Computed values

[r²SCAN] UMoB4 in Cmmm: theoretical density = 9.88 g/cm^3, density of states at the Fermi level = 0.39 per eV per atom
[PBE] TlAgTe2 in I-4m2: theoretical density = 7.01 g/cm^3, energy relative to competing phases = 59 meV/atom, cohesive energy per atom = 2.44 eV/atom, density of states at the Fermi level = 0.13 per eV per atom